Calculated properties

Calculations on the gas-phase dissociative electron attachment e⁻ + AlCpH2 → AlH2 + Cp⁻ with CCSD(T)//ωB97X-D3(BJ) (remark: not checked against measurements) yield a thermochemical threshold E<sub>th</sub>(0 K) of 1.60 eV.
With CCSD(T)//ωB97X-D3(BJ), we obtain for dissociative electron ionisation of an isolated IrO(OH)<sub>2</sub> molecule into IrO(OH)⁺, neutral OH and 2 outgoing electrons (remark: not checked against measurements) a thermochemical threshold E<sub>th</sub>(0 K) of 12.50 eV.
Calculations on a Ga atom (bonded to 4 O; 2.51 Å from the defect) at interstitial H (charge -1; as a hydroxyl; nearest metals Zn at 2.3 Å, Ga at 2.5 Å, Zn at 2.6 Å, In at 2.8 Å and Zn at 2.9 Å) in amorphous 4:2:3 indium-gallium-zinc oxide with HSE06 on r²SCAN geometries (remark: such values missed their lab check; a learned potential made the glass; it may ionize in a larger cell; metals trap two of the electrons, and in HSE06 such forms are almost never as stable as charge +1; includes a lasting rearrangement of the glass) yield a C_Q(⁷¹Ga) of 18.6 MHz.
With rev-vdW-DF2//r²SCAN+rVV10, we obtain for the etch step (*CH2)(*O)2SiF + HF(g) + NH3(g) → (*CH2)(*O)SiF2 + *OH + NH3(g) (HF breaking the Si-O back bond, with NH3 as the proton's relay; CH2 in place of one of the site's O neighbours) on single-silanol-terminated (101) surface of α-cristobalite SiO<sub>2</sub> with a hydroxyl density of 4.9 nm⁻² (1.63 nm² supercell) (remark: not checked against measurements; a lower adsorbed state, with the proton already passed, may exist) an energy of co-adsorption of both molecules prior to reaction (exothermic negative) of -1.50 eV.
With PBE0-D3(BJ)//ωB97X-D3(BJ), we obtain for gaseous ZrF(NH2) (name: amidofluorozirconium) (remark: not checked against measurements) a first VDE of the corresponding monoanion of 0.70 eV.
With ωB97M-V//r²SCAN+rVV10, we obtain for RuCp2 adsorbed on hydroxylated α-Al2O3(0001), with 15.3 bridging OH per nm² (0.73 intact molecules per nm²) (remark: not checked against measurements) an E<sub>slab</sub>+ads − E<sub>slab</sub> − E<sub>ads</sub>,free of -0.90 eV.
Calculations on a free-standing (100) slab of polar orthorhombic (Pca21) ZrO<sub>2</sub> with 2 cation layers (polar direction c, at the film's own equilibrium in-plane lattice, areas of the bulk-truncated cell, no surface passivation) with one-shot HSE06 on r²SCAN+rVV10 orbitals and geometries (remark: not checked against measurements) yield a bulk energy of the parent phase with respect to monoclinic P21/c bulk of 62.4 meV per cation.
With RPBE ΔSCF on r²SCAN+rVV10 geometries, we obtain for a Ni atom (bonded to 2 O and 2 N) of gaseous bis(1-dimethylamino-2-methyl-2-propoxo)nickel (Ni(dmamp)2) (isolated molecule) (remark: its lab check passed, but lacked some of these elements; its calibration, in a metal, may not carry over; functionals disagree widely; less sure for a transition metal in a compound) a binding energy E<sub>b</sub> of the nickel 2p3/2 level with respect to the vacuum level on a scale anchored to one measured peak of 858.58 eV.
With ωB97X-D3(BJ), we obtain for gaseous SnH3(tBu) (name: (tert-butyl)trihydridotin) a Sn Hirshfeld charge of 0.35 e, a Hirshfeld partial charge of each terminal H ligand at the Sn center of -0.10 e and a Hirshfeld charge of the tBu ligand of -0.06 e.
Calculations on the dissociation of adsorbed Mo(NH)F<sub>3</sub> into adsorbed MoNF<sub>3</sub> and H on Mo/N-terminated β-Mo<sub>2</sub>N(001) with rev-vdW-DF2 (remark: this method puts whole depositions too far uphill) yield a ΔE<sub>rxn</sub> (species adsorbed separately) of 0.02 eV.
Calculations on an O atom (of a hydroxyl; neighbours Zn at 2.00 Å (which has 5 O), Zn at 2.07 Å (4 O), In at 2.16 Å (6 O); H at 0.994 Å; 0.99 Å from the defect) at interstitial H (charge +1; as a hydroxyl; nearest metals Zn at 2.3 Å, Zn at 2.4 Å, Zn at 2.5 Å, In at 2.5 Å and In at 2.7 Å) in InGaZnO<sub>4</sub> in the amorphous phase with r²SCAN (remark: such values missed their lab check; a learned potential made the glass) yield an oxygen-17 quadrupolar coupling C_Q of -4.01 MHz and an EFG asymmetry parameter η of 0.19.
With r²SCAN+rVV10, we obtain for tetragonal (P42/nmc) Hf0.5Zr0.5O2 with Gd on 12.5% of the cation sites and compensating vacancies on 3.12% of the O sites (stress-free, one quasi-random Hf14Zr14Gd4O62 cell) (remark: the tetragonal cell is distorted, and is tetragonal only on average; nearer to cubic than to tetragonal) a mean Bader net atomic charge on gadolinium of 2.22 e, a mean Bader net atomic charge on hafnium of 2.73 e, a mean Bader net atomic charge on zirconium of 2.70 e and a mean Bader net atomic charge on oxygen of -1.37 e.